{"formula": "CuMgBeInTe4", "sg": "Pc", "xc": "r2SCAN+rVV10", "bulk modulus [GPa]": 50}
{"formula": "spinel cadmium orthosilicate", "xc": "r²SCAN", "shear modulus [GPa]": 59, "Young's modulus [GPa]": 160}
{"formula": "Mg3Pt3Au2B", "sg": "P-62m", "xc": "revTPSS", "net magnetic moment [μB per atom]": 0.00}
{"formula": "zinc(II) sulfate (ZnSO4)", "sg": "Pna2_1", "xc": "DD-r2SCANH with spin-orbit coupling", "excess of the least direct gap over the band gap by DD-r2SCANH [eV]": 0.00}
{"formula": "Ba4Sb2O", "sg": "Pcca", "xc": "an optimally tuned hybrid (PBE-based, with a spin-orbit correction)", "calculated excess of the least direct gap over the band gap, by the optimally tuned hybrid [eV]": 0.00}
{"formula": "CuMg3AlTe5", "sg": "P1", "case": "Ni incorporated on the Cu sublattice (NiCu)", "xc": "the study of a defect (r2SCAN+rVV10, against HSE06's band edges)", "defect's formation energy in mid-gap, under the growth that favours it [eV]": 0.86}
{"formula": "Ti6O7", "sg": "P4_32_12", "xc": "r²SCAN", "density [g/cm³]": 4.55, "cohesive energy [eV/atom]": 6.50}
{"formula": "Ce2MnN3", "sg": "Immm", "case": "(101) slab", "xc": "GGA-PBEsol", "work function [eV]": 2.25}
{"formula": "SrAl3Si", "sg": "P4/nmm", "xc": "GGA-PBEsol", "shear modulus [GPa]": 23, "Young's modulus [GPa]": 61}
{"formula": "Zn28PdO30", "sg": "Cm", "xc": "HSE", "calculated band gap [eV]": 2.12}
{"formula": "Na2SnGeP2", "sg": "Pmn2_1", "xc": "HSE", "calculated least direct gap [eV]": 1.00}
{"formula": "Ca7Zn8Os(CO3)16", "sg": "R-3", "xc": "HSE", "calculated band gap [eV]": 2.93}